Computed values

According to PBEsol, GaIn₂PSb₂ (I4̄m2, #119) (remark: without LO-TO splitting) has a highest zone-center phonon frequency of 284 cm-1.
According to rSCAN, CrN₃NbTi (P3m1, #156) (remark: doubtful: it includes the strain energy of another functional's geometry) has a formation energy of -1.24 eV/atom.